Crystal & Space group & Theory & Average plasma frequency ωp [eV] \\
\hline
RuY2 & #62 & r2SCAN, from the Fermi surface & 1.61 \\